Computed values

[HSE06 hybrid DFT] HfFe₄Au intermetallic (F-43m, #216): density of electronic states g(E) within roughly 0.2 eV on either side of the Fermi level = 0.505 states/eV per atom, spin polarization around the Fermi energy = -10.85 %, largest atomic spin magnetic moment = 2.996 Bohr magnetons
[vdW-DF-C09] VRu₃ intermetallic (P6₃/mmc, #194): density of electronic states g(E) within roughly 0.2 eV on either side of the Fermi level = 1.366 states/eV per atom